Computed values

With r2SCAN meta-GGA, we obtain for half-Heusler MgPtSn a net spin moment of 0.00 μ_B/atom.
Calculations on ZrNiAl (space group P-62m, No. 189) with DFT-LDA yield a net spin moment of 0.00 μ_B/atom.
With r²SCAN+rVV10, we obtain for ThTe (space group Fm-3m, No. 225) a net spin moment of 0.00 μ_B/atom.
Calculations on α-SnSe (space group Pnma) with optB86b-vdW yield a net spin moment of 0.00 μ_B/atom.
Calculations on YCoSn2 (space group Cmcm, No. 63) with r2SCAN meta-GGA yield a cell volume per atom of 20.8 Å³ per atom.
Calculations on LiHgAs2O6 (space group R-3) with r²SCAN+rVV10 yield a crystallographic density Dx of 6.04 g/cm^3, a decomposition energy ΔEd (compound minus competing phases) of 3 meV/atom and a cohesive energy Ec of 3.99 eV per atom.
Calculations on Au3GaSb2 (space group P-62m, No. 189) with r²SCAN+rVV10 yield a mean absorption cross section per unit volume of a small sphere in water at wavelengths from 700 to 1350 nm of 2.9 μm² per μm³ and a mean absorption cross section per unit volume of a small sphere in water at wavelengths from 400 to 700 nm of 14.4 μm² per μm³.
Calculations on MgF2 (space group C2/m) with r²SCAN+rVV10 yield a lowest Γ-point optical vibrational wavenumber of 37 cm^-1 and a highest zone-centre vibrational frequency including the LO shift of 633 cm^-1.